Relaxed structures from a DFT study of these cases:
- a 2-atom Co cluster on TiN(111), with a full layer of O in the places of the next N, and H on one O in three
- a single Co adatom on TiN(111), with a full layer of O in the places of the next N, and H on one O in three
- a 3-atom Co cluster on TiN(111), with a full layer of O in the places of the next N, and H on one O in three
- a 4-atom Co cluster on TiN(111), with a full layer of O in the places of the next N, and H on one O in three
- a 5-atom Co cluster on TiN(111), with a full layer of O in the places of the next N, and H on one O in three
- a 6-atom Co cluster on TiN(111), with a full layer of O in the places of the next N, and H on one O in three

They can include metastable forms and reference structures, such as a clean host or a free molecule. Learned potentials proposed many of the starting structures, and made any amorphous part.

A slab (Co5H4N36O24Ti48, net moment 11.2 μB), relaxed in r2SCAN+rVV10 with the first 48 atoms held:
117
Lattice="10.3475 0 0 -5.1737 8.9612 0 0 0 28.8" pbc="T T F"
O 4.307 1.491 2
O 9.481 1.491 2
O 1.72 2.984 2
O 6.894 2.984 2
O -0.866 4.478 2
O 4.307 4.478 2
O 1.72 5.971 2
O 6.894 5.971 2
O -0.866 7.465 2
O 4.307 7.465 2
O -3.454 8.958 2
O 1.72 8.958 2
Ti 0.858 1.491 2.95
Ti 6.032 1.491 2.95
Ti 3.445 2.984 2.95
Ti 8.618 2.984 2.95
Ti 0.858 4.478 2.95
Ti 6.032 4.478 2.95
Ti -1.729 5.971 2.95
Ti 3.445 5.971 2.95
Ti 0.858 7.465 2.95
Ti 6.031 7.465 2.95
Ti -1.729 8.958 2.95
Ti 3.445 8.958 2.95
N 2.583 1.491 4.17
N 7.756 1.491 4.17
N -0.004 2.984 4.17
N 5.17 2.984 4.17
N 2.583 4.478 4.17
N 7.756 4.478 4.17
N -0.004 5.971 4.17
N 5.17 5.971 4.17
N -2.591 7.465 4.17
N 2.583 7.465 4.17
N -0.004 8.958 4.17
N 5.17 8.958 4.17
Ti 4.307 1.491 5.389
Ti 9.481 1.491 5.389
Ti 1.72 2.984 5.389
Ti 6.894 2.984 5.389
Ti -0.866 4.478 5.389
Ti 4.307 4.478 5.389
Ti 1.72 5.971 5.389
Ti 6.894 5.971 5.389
Ti -0.866 7.465 5.389
Ti 4.307 7.465 5.389
Ti -3.454 8.958 5.389
Ti 1.72 8.958 5.389
N 0.858 1.492 6.618
N 6.032 1.496 6.618
N 3.448 2.985 6.617
N 8.62 2.984 6.616
N 0.859 4.476 6.616
N 6.028 4.476 6.618
N -1.73 5.974 6.612
N 3.441 5.974 6.618
N 0.863 7.468 6.618
N 6.034 7.464 6.616
N -1.728 8.957 6.616
N 3.444 8.956 6.616
Ti 5.172 0.003 7.842
Ti 2.587 1.491 7.841
Ti 7.754 4.479 7.832
Ti -0.005 5.974 7.833
Ti 5.163 5.973 7.842
Ti 5.169 8.955 7.842
Ti 7.756 1.485 7.851
Ti -0.004 2.986 7.859
Ti 5.166 2.984 7.876
Ti 2.589 4.475 7.851
Ti -2.592 7.47 7.867
Ti 2.588 7.469 7.875
N 4.315 1.504 9.077
N 9.477 1.504 9.067
N 1.712 2.995 9.067
N 6.883 2.979 9.071
N -0.856 4.462 9.069
N 4.315 4.473 9.074
N -3.446 5.972 9.06
N 1.731 5.978 9.071
N -0.87 7.46 9.06
N 4.293 7.465 9.077
N -3.453 8.96 9.056
N 1.722 8.95 9.073
Ti 3.475 0.042 10.201
Ti 8.635 0.067 10.24
Ti 0.877 1.46 10.201
Ti 3.378 3.005 10.239
Ti 6.075 4.53 10.237
Ti -1.679 5.889 10.243
Ti 0.793 7.455 10.236
Ti 5.979 7.462 10.2
Ti 6.075 1.429 10.255
Ti 8.528 2.986 10.263
Ti 0.904 4.558 10.265
Ti 3.481 5.904 10.254
O -0.018 0.033 11.346
O 2.559 1.521 11.346
O 7.757 1.492 11.291
O -2.59 4.485 11.283
O 2.582 4.479 11.291
O -0.01 5.974 11.284
O -2.571 7.43 11.281
O -0.009 2.993 11.386
O 5.17 2.979 11.395
O 5.195 5.962 11.4
O 2.587 7.462 11.395
O -0.008 8.933 11.399
H -2.603 7.48 12.287
H 5.173 2.944 12.359
H -0.016 3 12.35
H 2.612 7.44 12.359
Co 2.594 0.97 13.16
Co 5.776 6.482 13.156
Co -4.732 8.69 13.159
Co -0.749 8.688 13.155
Co -2.887 7.979 14.296

A slab (Co5H4N36O24Ti48, net moment 11.6 μB), relaxed in r2SCAN+rVV10 with the first 48 atoms held:
117
Lattice="10.3475 0 0 -5.1737 8.9612 0 0 0 28.8" pbc="T T F"
O 4.307 1.491 2
O 9.481 1.491 2
O 1.72 2.984 2
O 6.894 2.984 2
O -0.866 4.478 2
O 4.307 4.478 2
O 1.72 5.971 2
O 6.894 5.971 2
O -0.866 7.465 2
O 4.307 7.465 2
O -3.454 8.958 2
O 1.72 8.958 2
Ti 0.858 1.491 2.95
Ti 6.032 1.491 2.95
Ti 3.445 2.984 2.95
Ti 8.618 2.984 2.95
Ti 0.858 4.478 2.95
Ti 6.032 4.478 2.95
Ti -1.729 5.971 2.95
Ti 3.445 5.971 2.95
Ti 0.858 7.465 2.95
Ti 6.031 7.465 2.95
Ti -1.729 8.958 2.95
Ti 3.445 8.958 2.95
N 2.583 1.491 4.17
N 7.756 1.491 4.17
N -0.004 2.984 4.17
N 5.17 2.984 4.17
N 2.583 4.478 4.17
N 7.756 4.478 4.17
N -0.004 5.971 4.17
N 5.17 5.971 4.17
N -2.591 7.465 4.17
N 2.583 7.465 4.17
N -0.004 8.958 4.17
N 5.17 8.958 4.17
Ti 4.307 1.491 5.389
Ti 9.481 1.491 5.389
Ti 1.72 2.984 5.389
Ti 6.894 2.984 5.389
Ti -0.866 4.478 5.389
Ti 4.307 4.478 5.389
Ti 1.72 5.971 5.389
Ti 6.894 5.971 5.389
Ti -0.866 7.465 5.389
Ti 4.307 7.465 5.389
Ti -3.454 8.958 5.389
Ti 1.72 8.958 5.389
N 0.852 1.492 6.615
N 6.031 1.492 6.614
N 3.446 2.984 6.614
N 8.622 2.984 6.618
N 0.857 4.473 6.618
N 6.032 4.478 6.613
N -1.726 5.973 6.617
N 3.443 5.974 6.618
N 0.862 7.46 6.615
N 6.032 7.468 6.617
N -1.73 8.956 6.614
N 3.441 8.955 6.618
Ti 10.334 0.001 7.85
Ti 2.573 1.49 7.839
Ti 7.759 1.49 7.839
Ti 2.581 4.479 7.839
Ti 7.753 4.479 7.838
Ti 0.004 5.965 7.85
Ti 5.172 5.969 7.838
Ti 0 8.95 7.839
Ti -0.004 2.984 7.872
Ti 5.173 2.991 7.858
Ti -2.593 7.461 7.853
Ti 2.583 7.465 7.872
N 4.307 1.49 9.047
N -0.863 1.496 9.078
N 1.7 2.984 9.072
N 6.891 2.983 9.059
N -0.859 4.47 9.073
N 4.308 4.474 9.059
N -3.445 5.986 9.069
N 1.723 5.977 9.078
N -0.875 7.468 9.069
N 4.297 7.468 9.073
N 1.731 8.941 9.072
N -3.446 8.952 9.069
Ti 6.048 1.421 10.207
Ti 3.377 2.964 10.207
Ti 8.564 2.979 10.222
Ti 6.062 4.53 10.205
Ti -1.674 5.928 10.236
Ti 3.468 5.921 10.222
Ti 5.967 7.49 10.236
Ti 3.488 0.071 10.264
Ti 8.655 0.056 10.261
Ti 0.897 1.419 10.263
Ti 0.891 4.538 10.261
Ti 0.777 7.463 10.263
O 5.171 -0.001 11.275
O 2.584 1.492 11.275
O 5.159 2.965 11.274
O -2.583 4.501 11.335
O -0.002 5.97 11.288
O 5.185 5.99 11.335
O 5.168 8.96 11.288
O 7.726 1.495 11.398
O -0.01 2.979 11.398
O 2.602 4.454 11.398
O -2.588 7.47 11.389
O 2.581 7.457 11.398
H 5.188 3.014 12.285
H -0.044 2.947 12.362
H 2.571 7.407 12.361
H -2.586 7.474 12.355
Co 7.122 2.063 13.147
Co 3.395 4.208 13.147
Co 7.362 4.325 13.216
Co 5.231 5.552 13.215
Co 5.486 3.532 14.279

A slab (Co5H4N36O24Ti48, net moment 11.8 μB), relaxed in r2SCAN+rVV10 with the first 48 atoms held:
117
Lattice="10.3475 0 0 -5.1737 8.9612 0 0 0 28.8" pbc="T T F"
O 4.307 1.491 2
O 9.481 1.491 2
O 1.72 2.984 2
O 6.894 2.984 2
O -0.866 4.478 2
O 4.307 4.478 2
O 1.72 5.971 2
O 6.894 5.971 2
O -0.866 7.465 2
O 4.307 7.465 2
O -3.454 8.958 2
O 1.72 8.958 2
Ti 0.858 1.491 2.95
Ti 6.032 1.491 2.95
Ti 3.445 2.984 2.95
Ti 8.618 2.984 2.95
Ti 0.858 4.478 2.95
Ti 6.032 4.478 2.95
Ti -1.729 5.971 2.95
Ti 3.445 5.971 2.95
Ti 0.858 7.465 2.95
Ti 6.031 7.465 2.95
Ti -1.729 8.958 2.95
Ti 3.445 8.958 2.95
N 2.583 1.491 4.17
N 7.756 1.491 4.17
N -0.004 2.984 4.17
N 5.17 2.984 4.17
N 2.583 4.478 4.17
N 7.756 4.478 4.17
N -0.004 5.971 4.17
N 5.17 5.971 4.17
N -2.591 7.465 4.17
N 2.583 7.465 4.17
N -0.004 8.958 4.17
N 5.17 8.958 4.17
Ti 4.307 1.491 5.389
Ti 9.481 1.491 5.389
Ti 1.72 2.984 5.389
Ti 6.894 2.984 5.389
Ti -0.866 4.478 5.389
Ti 4.307 4.478 5.389
Ti 1.72 5.971 5.389
Ti 6.894 5.971 5.389
Ti -0.866 7.465 5.389
Ti 4.307 7.465 5.389
Ti -3.454 8.958 5.389
Ti 1.72 8.958 5.389
N 0.857 1.493 6.615
N 6.029 1.49 6.617
N 3.446 2.985 6.614
N 8.62 2.982 6.613
N 0.855 4.478 6.615
N 6.033 4.473 6.615
N -1.729 5.974 6.617
N 3.444 5.973 6.614
N 0.858 7.467 6.618
N 6.038 7.462 6.614
N -1.731 8.956 6.617
N 3.443 8.955 6.614
Ti 2.586 1.491 7.838
Ti 7.754 1.489 7.838
Ti -2.586 4.477 7.843
Ti 2.578 4.479 7.841
Ti 0 5.971 7.843
Ti 5.17 5.969 7.834
Ti 5.174 8.954 7.843
Ti -0.004 2.988 7.856
Ti 5.165 2.982 7.854
Ti -2.586 7.467 7.865
Ti 2.577 7.461 7.856
Ti -0.013 8.958 7.858
N 4.316 1.493 9.07
N 9.477 1.499 9.062
N 1.713 2.979 9.057
N 6.88 2.982 9.075
N -0.869 4.468 9.065
N 4.321 4.472 9.059
N -3.449 5.98 9.071
N 1.723 5.987 9.069
N -0.877 7.463 9.078
N 4.3 7.473 9.059
N -3.444 8.947 9.071
N 1.725 8.95 9.076
Ti 0.865 1.427 10.221
Ti 3.408 2.976 10.199
Ti 0.875 4.52 10.195
Ti -1.704 5.909 10.242
Ti 3.501 5.939 10.21
Ti 3.481 0.051 10.253
Ti 8.66 0.065 10.263
Ti 6.067 1.42 10.269
Ti 8.542 2.982 10.265
Ti 6.077 4.546 10.265
Ti 0.789 7.479 10.252
Ti 5.952 7.464 10.254
O 7.756 1.488 11.272
O -0.021 2.969 11.336
O 2.616 4.495 11.292
O 7.759 4.475 11.281
O 5.168 5.97 11.271
O -0.009 8.96 11.288
O 5.173 8.955 11.272
O 2.567 1.498 11.379
O 5.165 2.99 11.388
O -0.004 5.965 11.392
O -2.599 7.461 11.396
O 2.589 7.463 11.389
H 0.094 3.031 12.329
H 5.077 3.007 12.354
H 2.595 7.433 12.355
H -2.639 7.453 12.358
Co 2.263 1.983 13.204
Co 2.435 4.401 13.159
Co 0.347 5.332 13.178
Co 0.886 3.39 14.453
Co 3.221 3.316 14.901

A slab (Co5H4N36O24Ti48, net moment 10 μB), relaxed in r2SCAN+rVV10 with the first 48 atoms held:
117
Lattice="10.3475 0 0 -5.1737 8.9612 0 0 0 28.8" pbc="T T F"
O 4.307 1.491 2
O 9.481 1.491 2
O 1.72 2.984 2
O 6.894 2.984 2
O -0.866 4.478 2
O 4.307 4.478 2
O 1.72 5.971 2
O 6.894 5.971 2
O -0.866 7.465 2
O 4.307 7.465 2
O -3.454 8.958 2
O 1.72 8.958 2
Ti 0.858 1.491 2.95
Ti 6.032 1.491 2.95
Ti 3.445 2.984 2.95
Ti 8.618 2.984 2.95
Ti 0.858 4.478 2.95
Ti 6.032 4.478 2.95
Ti -1.729 5.971 2.95
Ti 3.445 5.971 2.95
Ti 0.858 7.465 2.95
Ti 6.031 7.465 2.95
Ti -1.729 8.958 2.95
Ti 3.445 8.958 2.95
N 2.583 1.491 4.17
N 7.756 1.491 4.17
N -0.004 2.984 4.17
N 5.17 2.984 4.17
N 2.583 4.478 4.17
N 7.756 4.478 4.17
N -0.004 5.971 4.17
N 5.17 5.971 4.17
N -2.591 7.465 4.17
N 2.583 7.465 4.17
N -0.004 8.958 4.17
N 5.17 8.958 4.17
Ti 4.307 1.491 5.389
Ti 9.481 1.491 5.389
Ti 1.72 2.984 5.389
Ti 6.894 2.984 5.389
Ti -0.866 4.478 5.389
Ti 4.307 4.478 5.389
Ti 1.72 5.971 5.389
Ti 6.894 5.971 5.389
Ti -0.866 7.465 5.389
Ti 4.307 7.465 5.389
Ti -3.454 8.958 5.389
Ti 1.72 8.958 5.389
N 0.857 1.493 6.614
N 6.029 1.491 6.616
N 3.45 2.986 6.613
N 8.618 2.981 6.617
N 0.857 4.475 6.613
N 6.031 4.474 6.616
N -1.731 5.971 6.615
N 3.446 5.976 6.615
N 0.859 7.464 6.616
N 6.034 7.466 6.613
N -1.73 8.955 6.615
N 3.443 8.957 6.616
Ti 2.587 1.494 7.842
Ti 2.583 4.479 7.834
Ti 7.759 4.477 7.842
Ti -0.009 5.97 7.843
Ti 5.175 5.971 7.843
Ti -0.003 8.955 7.84
Ti 5.167 8.957 7.839
Ti 7.748 1.487 7.853
Ti -0.008 2.987 7.853
Ti 5.173 2.982 7.86
Ti -2.588 7.461 7.858
Ti 2.579 7.467 7.854
N -0.862 1.499 9.073
N 4.315 1.502 9.07
N 1.714 2.975 9.057
N 6.884 2.987 9.073
N -0.864 4.462 9.068
N 4.311 4.47 9.069
N 1.733 5.977 9.062
N 6.893 5.981 9.066
N -0.874 7.469 9.062
N 4.294 7.466 9.076
N -3.456 8.948 9.062
N 1.729 8.954 9.07
Ti 3.452 0.064 10.226
Ti 6.07 1.442 10.244
Ti 8.547 2.97 10.248
Ti 0.916 4.505 10.211
Ti 6.057 4.54 10.241
Ti -1.712 5.926 10.201
Ti 0.818 7.471 10.205
Ti 8.654 0.067 10.268
Ti 0.9 1.423 10.256
Ti 3.365 2.986 10.253
Ti 3.49 5.906 10.265
Ti 5.955 7.468 10.267
O 10.342 0.001 11.272
O 2.583 1.497 11.272
O 7.751 1.489 11.285
O 2.582 4.479 11.274
O 0.033 5.933 11.295
O 5.175 5.973 11.28
O -2.604 7.489 11.342
O 5.146 0.016 11.374
O -0.001 2.981 11.386
O 5.163 2.991 11.392
O 7.75 4.474 11.377
O 2.58 7.463 11.389
H -2.468 7.407 12.33
H -0.004 2.978 12.351
H 5.142 3.009 12.355
H 2.464 7.469 12.355
Co -0.126 6.157 13.143
Co -2.287 5.185 13.161
Co -0.096 8.422 13.18
Co -1.64 6.981 14.488
Co 0.682 7.378 14.957

A slab (Co5H4N36O24Ti48, net moment 9.9 μB), relaxed in r2SCAN+rVV10 with the first 48 atoms held:
117
Lattice="10.3475 0 0 -5.1737 8.9612 0 0 0 28.8" pbc="T T F"
O 4.307 1.491 2
O 9.481 1.491 2
O 1.72 2.984 2
O 6.894 2.984 2
O -0.866 4.478 2
O 4.307 4.478 2
O 1.72 5.971 2
O 6.894 5.971 2
O -0.866 7.465 2
O 4.307 7.465 2
O -3.454 8.958 2
O 1.72 8.958 2
Ti 0.858 1.491 2.95
Ti 6.032 1.491 2.95
Ti 3.445 2.984 2.95
Ti 8.618 2.984 2.95
Ti 0.858 4.478 2.95
Ti 6.032 4.478 2.95
Ti -1.729 5.971 2.95
Ti 3.445 5.971 2.95
Ti 0.858 7.465 2.95
Ti 6.031 7.465 2.95
Ti -1.729 8.958 2.95
Ti 3.445 8.958 2.95
N 2.583 1.491 4.17
N 7.756 1.491 4.17
N -0.004 2.984 4.17
N 5.17 2.984 4.17
N 2.583 4.478 4.17
N 7.756 4.478 4.17
N -0.004 5.971 4.17
N 5.17 5.971 4.17
N -2.591 7.465 4.17
N 2.583 7.465 4.17
N -0.004 8.958 4.17
N 5.17 8.958 4.17
Ti 4.307 1.491 5.389
Ti 9.481 1.491 5.389
Ti 1.72 2.984 5.389
Ti 6.894 2.984 5.389
Ti -0.866 4.478 5.389
Ti 4.307 4.478 5.389
Ti 1.72 5.971 5.389
Ti 6.894 5.971 5.389
Ti -0.866 7.465 5.389
Ti 4.307 7.465 5.389
Ti -3.454 8.958 5.389
Ti 1.72 8.958 5.389
N 0.854 1.49 6.615
N 6.032 1.492 6.615
N 3.448 2.983 6.611
N 8.617 2.985 6.615
N 0.858 4.473 6.614
N 6.03 4.479 6.615
N -1.731 5.973 6.615
N 3.447 5.976 6.618
N 0.867 7.463 6.613
N 6.032 7.468 6.619
N -1.729 8.954 6.614
N 3.442 8.957 6.62
Ti 2.576 1.489 7.826
Ti 7.758 1.492 7.843
Ti 2.585 4.48 7.834
Ti 7.751 4.48 7.848
Ti -0.004 5.973 7.832
Ti 5.177 5.976 7.844
Ti 0.004 8.948 7.842
Ti -0.01 2.98 7.85
Ti 5.175 2.989 7.859
Ti -2.594 7.461 7.858
Ti 2.59 7.466 7.867
Ti 5.161 8.958 7.861
N 4.303 1.495 9.049
N -0.856 1.492 9.07
N 1.706 2.981 9.065
N 6.89 2.981 9.063
N -0.851 4.472 9.058
N 4.305 4.473 9.058
N 1.725 5.985 9.068
N 6.892 5.978 9.082
N -0.871 7.474 9.058
N 4.297 7.463 9.082
N -3.449 8.944 9.073
N 1.727 8.957 9.081
Ti 3.486 0.066 10.249
Ti 6.026 1.457 10.242
Ti 8.583 2.966 10.204
Ti 6.03 4.493 10.225
Ti -1.666 5.944 10.208
Ti 3.472 5.907 10.244
Ti 8.658 0.052 10.256
Ti 0.899 1.416 10.258
Ti 3.381 2.983 10.255
Ti 0.905 4.55 10.251
Ti 0.776 7.472 10.257
Ti 5.958 7.469 10.259
O 5.168 -0.001 11.28
O 10.346 0 11.291
O 2.585 1.491 11.273
O 5.091 2.959 11.273
O -2.512 4.496 11.29
O 2.582 4.471 11.277
O 0.002 5.972 11.274
O 7.774 1.502 11.408
O 0.007 2.986 11.383
O 5.15 5.972 11.409
O -2.581 7.465 11.39
O 2.572 7.461 11.396
H 0.004 2.978 12.348
H 2.537 7.429 12.357
H -2.549 7.476 12.353
Co 5.231 2.96 13.134
Co 7.449 4.3 13.098
Co 7.238 1.988 13.177
Co 5.496 5.246 13.179
H 6.013 1.907 14.427
Co 6.447 3.527 14.942

A slab (Co5H4N36O24Ti48, net moment 10.4 μB), relaxed in RPBE with the first 48 atoms held:
117
Lattice="10.3475 0 0 -5.1737 8.9612 0 0 0 28.8" pbc="T T F"
O 4.307 1.491 2
O 9.481 1.491 2
O 1.72 2.984 2
O 6.894 2.984 2
O -0.866 4.478 2
O 4.307 4.478 2
O 1.72 5.971 2
O 6.894 5.971 2
O -0.866 7.465 2
O 4.307 7.465 2
O -3.454 8.958 2
O 1.72 8.958 2
Ti 0.858 1.491 2.95
Ti 6.032 1.491 2.95
Ti 3.445 2.984 2.95
Ti 8.619 2.984 2.95
Ti 0.858 4.478 2.95
Ti 6.032 4.478 2.95
Ti -1.729 5.971 2.95
Ti 3.445 5.971 2.95
Ti 0.858 7.465 2.95
Ti 6.031 7.465 2.95
Ti -1.729 8.958 2.95
Ti 3.445 8.958 2.95
N 2.583 1.491 4.17
N 7.756 1.491 4.17
N -0.004 2.984 4.17
N 5.17 2.984 4.17
N 2.583 4.478 4.17
N 7.756 4.478 4.17
N -0.004 5.971 4.17
N 5.17 5.971 4.17
N -2.591 7.465 4.17
N 2.583 7.465 4.17
N -0.004 8.958 4.17
N 5.17 8.958 4.17
Ti 4.307 1.491 5.389
Ti 9.481 1.491 5.389
Ti 1.72 2.984 5.389
Ti 6.894 2.984 5.389
Ti -0.866 4.478 5.389
Ti 4.307 4.478 5.389
Ti 1.72 5.971 5.389
Ti 6.894 5.971 5.389
Ti -0.866 7.465 5.389
Ti 4.307 7.465 5.389
Ti -3.454 8.958 5.389
Ti 1.72 8.958 5.389
N 0.859 1.489 6.649
N 6.031 1.495 6.65
N 3.447 2.984 6.649
N 8.619 2.982 6.647
N 0.86 4.476 6.648
N 6.027 4.476 6.65
N -1.73 5.974 6.644
N 3.441 5.974 6.65
N 0.862 7.468 6.65
N 6.033 7.464 6.649
N -1.729 8.957 6.649
N 3.444 8.956 6.649
Ti 5.17 0.004 7.897
Ti 2.586 1.491 7.897
Ti 7.755 1.483 7.903
Ti -0.003 2.983 7.903
Ti 5.164 2.982 7.924
Ti 2.589 4.475 7.904
Ti 7.754 4.478 7.885
Ti -0.004 5.973 7.885
Ti 5.163 5.974 7.897
Ti -2.592 7.467 7.915
Ti 2.588 7.469 7.924
Ti 5.168 8.955 7.898
N 9.478 1.503 9.138
N 1.711 2.993 9.138
N 6.879 2.978 9.145
N -0.856 4.461 9.136
N 4.314 4.473 9.149
N -3.448 5.971 9.133
N 1.734 5.982 9.145
N -0.869 7.46 9.133
N 1.722 8.95 9.149
N -3.453 8.957 9.134
N 4.314 1.502 9.152
N 4.295 7.465 9.152
Ti 3.476 0.037 10.301
Ti 8.636 0.064 10.331
Ti 0.876 1.46 10.3
Ti 3.379 3.003 10.331
Ti 8.528 2.984 10.346
Ti 6.073 4.533 10.337
Ti 0.904 4.556 10.347
Ti -1.681 5.889 10.329
Ti 0.79 7.457 10.337
Ti 5.982 7.458 10.301
Ti 6.068 1.424 10.352
Ti 3.485 5.907 10.352
O 7.754 1.494 11.407
O -2.583 4.479 11.396
O 2.582 4.482 11.407
O -0.009 5.965 11.396
O -2.566 7.421 11.402
O -0.022 0.041 11.483
O 2.554 1.528 11.483
O -0.015 3.003 11.511
O 5.17 2.98 11.524
O 5.203 5.969 11.539
O 2.587 7.462 11.524
O -0.019 8.928 11.539
H -2.597 7.474 12.416
H 5.163 2.927 12.493
H -0.039 3.044 12.48
H 2.635 7.442 12.493
Co 2.59 0.938 13.312
Co -4.703 8.675 13.312
Co 5.725 6.512 13.387
Co -0.75 8.748 13.387
Co -2.857 7.927 14.484

A slab (Co5H4N36O24Ti48, net moment 10 μB), relaxed in RPBE with the first 48 atoms held:
117
Lattice="10.3475 0 0 -5.1737 8.9612 0 0 0 28.8" pbc="T T F"
O 4.307 1.491 2
O 9.481 1.491 2
O 1.72 2.984 2
O 6.894 2.984 2
O -0.866 4.478 2
O 4.307 4.478 2
O 1.72 5.971 2
O 6.894 5.971 2
O -0.866 7.465 2
O 4.307 7.465 2
O -3.454 8.958 2
O 1.72 8.958 2
Ti 0.858 1.491 2.95
Ti 6.032 1.491 2.95
Ti 3.445 2.984 2.95
Ti 8.619 2.984 2.95
Ti 0.858 4.478 2.95
Ti 6.032 4.478 2.95
Ti -1.729 5.971 2.95
Ti 3.445 5.971 2.95
Ti 0.858 7.465 2.95
Ti 6.031 7.465 2.95
Ti -1.729 8.958 2.95
Ti 3.445 8.958 2.95
N 2.583 1.491 4.17
N 7.756 1.491 4.17
N -0.004 2.984 4.17
N 5.17 2.984 4.17
N 2.583 4.478 4.17
N 7.756 4.478 4.17
N -0.004 5.971 4.17
N 5.17 5.971 4.17
N -2.591 7.465 4.17
N 2.583 7.465 4.17
N -0.004 8.958 4.17
N 5.17 8.958 4.17
Ti 4.307 1.491 5.389
Ti 9.481 1.491 5.389
Ti 1.72 2.984 5.389
Ti 6.894 2.984 5.389
Ti -0.866 4.478 5.389
Ti 4.307 4.478 5.389
Ti 1.72 5.971 5.389
Ti 6.894 5.971 5.389
Ti -0.866 7.465 5.389
Ti 4.307 7.465 5.389
Ti -3.454 8.958 5.389
Ti 1.72 8.958 5.389
N 0.857 1.494 6.646
N 6.029 1.491 6.65
N 3.45 2.986 6.646
N 8.619 2.982 6.65
N 0.856 4.476 6.646
N 6.032 4.474 6.649
N -1.731 5.971 6.648
N 3.446 5.976 6.647
N 0.859 7.464 6.649
N 6.036 7.466 6.646
N -1.729 8.955 6.647
N 3.442 8.958 6.648
Ti 2.588 1.494 7.895
Ti 7.748 1.49 7.908
Ti -0.009 2.989 7.905
Ti 5.173 2.981 7.914
Ti 2.582 4.48 7.887
Ti 7.761 4.476 7.897
Ti -0.009 5.971 7.899
Ti 5.175 5.971 7.895
Ti -2.586 7.462 7.911
Ti 2.579 7.467 7.906
Ti -0.004 8.956 7.897
Ti 5.168 8.957 7.89
N -0.864 1.502 9.146
N 4.314 1.5 9.147
N 1.713 2.978 9.132
N -0.863 4.463 9.144
N 4.314 4.47 9.143
N 1.732 5.979 9.137
N 6.894 5.979 9.139
N -0.873 7.468 9.14
N 4.294 7.468 9.145
N -3.452 8.949 9.136
N 1.726 8.954 9.146
N 6.882 2.985 9.151
Ti 3.459 0.062 10.326
Ti 0.9 1.422 10.345
Ti 6.067 1.439 10.344
Ti 3.365 2.986 10.343
Ti 8.544 2.976 10.346
Ti 0.913 4.513 10.308
Ti 6.061 4.54 10.339
Ti -1.71 5.925 10.296
Ti 0.816 7.471 10.305
Ti 8.655 0.07 10.355
Ti 3.492 5.905 10.352
Ti 5.953 7.467 10.351
O 10.342 0.001 11.391
O 2.581 1.498 11.394
O 7.753 1.49 11.407
O 2.585 4.478 11.395
O 0.035 5.938 11.442
O 5.171 5.976 11.399
O 5.15 0.005 11.523
O 0.002 2.976 11.515
O 5.159 2.992 11.526
O 7.749 4.482 11.523
O -2.612 7.483 11.474
O 2.587 7.466 11.515
H 0.007 2.97 12.486
H 5.127 3.014 12.494
H -2.514 7.362 12.463
H 2.496 7.485 12.486
Co -0.181 6.117 13.334
Co -2.228 5.165 13.362
Co -0.153 8.414 13.384
Co -1.77 6.944 14.755
Co 0.39 7.461 15.235

A slab (Co6H4N36O24Ti48, net moment 13.1 μB), relaxed in r2SCAN+rVV10 with the first 48 atoms held:
118
Lattice="10.3475 0 0 -5.1737 8.9612 0 0 0 28.8" pbc="T T F"
O 4.307 1.491 2
O 9.481 1.491 2
O 1.72 2.984 2
O 6.894 2.984 2
O -0.866 4.478 2
O 4.307 4.478 2
O 1.72 5.971 2
O 6.894 5.971 2
O -0.866 7.465 2
O 4.307 7.465 2
O -3.454 8.958 2
O 1.72 8.958 2
Ti 0.858 1.491 2.95
Ti 6.032 1.491 2.95
Ti 3.445 2.984 2.95
Ti 8.618 2.984 2.95
Ti 0.858 4.478 2.95
Ti 6.032 4.478 2.95
Ti -1.729 5.971 2.95
Ti 3.445 5.971 2.95
Ti 0.858 7.465 2.95
Ti 6.031 7.465 2.95
Ti -1.729 8.958 2.95
Ti 3.445 8.958 2.95
N 2.583 1.491 4.17
N 7.756 1.491 4.17
N -0.004 2.984 4.17
N 5.17 2.984 4.17
N 2.583 4.478 4.17
N 7.756 4.478 4.17
N -0.004 5.971 4.17
N 5.17 5.971 4.17
N -2.591 7.465 4.17
N 2.583 7.465 4.17
N -0.004 8.958 4.17
N 5.17 8.958 4.17
Ti 4.307 1.491 5.389
Ti 9.481 1.491 5.389
Ti 1.72 2.984 5.389
Ti 6.894 2.984 5.389
Ti -0.866 4.478 5.389
Ti 4.307 4.478 5.389
Ti 1.72 5.971 5.389
Ti 6.894 5.971 5.389
Ti -0.866 7.465 5.389
Ti 4.307 7.465 5.389
Ti -3.454 8.958 5.389
Ti 1.72 8.958 5.389
N 0.859 1.492 6.612
N 6.03 1.495 6.619
N 3.449 2.986 6.618
N 8.62 2.981 6.614
N 0.858 4.478 6.614
N 6.027 4.475 6.615
N -1.729 5.972 6.614
N 3.442 5.976 6.618
N 0.862 7.468 6.616
N 6.033 7.46 6.615
N -1.726 8.957 6.617
N 3.443 8.955 6.617
Ti 2.584 1.491 7.834
Ti 7.752 1.486 7.844
Ti 2.584 4.48 7.842
Ti 7.75 4.475 7.833
Ti 0 5.979 7.839
Ti -5.173 8.959 7.832
Ti 0 2.984 7.857
Ti 5.169 2.984 7.872
Ti 5.164 5.964 7.851
Ti -2.591 7.469 7.854
Ti 2.579 7.465 7.874
Ti 0.005 8.96 7.851
N -0.867 4.476 9.049
N 6.903 -0.001 9.079
N 4.319 1.498 9.076
N 9.482 1.492 9.057
N 1.717 2.981 9.057
N 6.875 2.984 9.076
N 4.312 4.472 9.077
N 1.73 5.987 9.075
N 6.892 5.981 9.068
N -0.873 7.464 9.064
N 4.294 7.459 9.076
N -3.446 8.938 9.065
Ti 3.499 0.04 10.231
Ti 8.661 0.051 10.244
Ti 0.88 1.413 10.211
Ti 3.385 3.005 10.227
Ti 8.55 3.002 10.217
Ti 0.895 4.529 10.205
Ti -1.717 5.906 10.227
Ti 0.795 7.496 10.235
Ti 6.069 1.428 10.274
Ti 6.073 4.546 10.263
Ti 3.471 5.895 10.271
Ti 5.941 7.463 10.261
O 0.001 2.978 11.246
O 0.003 0.002 11.278
O 5.164 0.001 11.298
O 2.594 1.462 11.319
O -2.585 4.479 11.274
O -0.023 6 11.321
O 5.167 5.968 11.283
O 7.795 1.508 11.404
O 5.167 2.993 11.402
O 2.542 4.448 11.399
O -2.599 7.459 11.384
O 2.587 7.463 11.4
H -0.006 3.017 12.261
H -2.619 7.43 12.348
H 5.129 3.046 12.366
H 2.608 7.444 12.366
Co 2.549 1.8 13.201
Co 8.582 1.95 13.171
Co 0.274 5.664 13.173
Co 1.747 3.921 13.324
Co 0.447 1.858 14.105
Co -0.618 3.82 14.173
